Simulation summary

Compound, Symmetry, System, Method, Heat of formation [eV atom⁻¹]
CaV₀.₇₅Ti₀.₂₅O₃, Pnma, chemically disordered alloy, r2SCAN+U, -3.07
La₃Mg₂Au₃Tl, Amm2, -, r2SCAN, -0.74
MnOF₂, P2₁/c, -, r2SCAN, -2.16
Sr2CrReO6, Fm-3m, -, r2SCAN, -2.61